Si(100)-(2×1), with one H on each dimer atom, gain peak (mostly the bend of CH bonded to two C and Ru) in the infrared difference spectrum (after less before, reacting groups only, field normal to the surface, 20 cm-1 line width) of the step Si-H* + RuCp2 → Si-Ru(C5H5)* + CpH, 1.2 nm² cell; r²SCAN+rVV10 (remark: not checked against measurements; this method's intensities are noisy on Si and Ge, and weak ones by twofold or more; the product may have lower forms); infrared intensity gained (per cell, as that of one line of the same height) 2.5 km/mol
hydroxylated monoclinic HfO2(-111), with 2.3 terminal OH and 2.3 bridging OH per nm², gain peak (mostly the antisymmetric C-H stretch of CH3 bonded to O) in the infrared difference spectrum (after less before, reacting groups only, field normal to the surface, 20 cm-1 line width) of the step O-H* + Hf(OMe)4 → O-Hf(OMe)3* + MeOH, 1.3 nm² cell; r²SCAN+rVV10 (remark: not checked against measurements; the product may have lower forms); infrared intensity gained (per cell, as that of one line of the same height) 13 km/mol
β-Si3N4(0001) functionalized with NH2 at 6.0/nm² and NH at 6.0/nm², gain peak (mostly the antisymmetric C-H stretch of CH3 bonded to O; the higher in wavenumber of 2 such) in the infrared difference spectrum (after less before, reacting groups only, field normal to the surface, 20 cm-1 line width) of the step N-H* + Hf(MeCp)2Me(OMe) → N-Hf(MeCp)2(OMe)* + CH4, cell area 1.5 nm²; r²SCAN+rVV10 (remark: not checked against measurements; the product may have lower forms); infrared intensity gained (per cell, as that of one line of the same height) 25 km/mol
bare AlN(10-10), gain peak (mostly the antisymmetric deformation of CH3 bonded to N; the lower in wavenumber of 2 such) in the infrared difference spectrum (after less before, reacting groups only, field normal to the surface, 20 cm-1 line width) of the step SiMe3(NMe2) → SiMe3* + NMe2*, cell area 0.9 nm²; r²SCAN+rVV10 (remark: not checked against measurements; the product may have lower forms); infrared intensity gained (per cell, as that of one line of the same height) 2.4 km/mol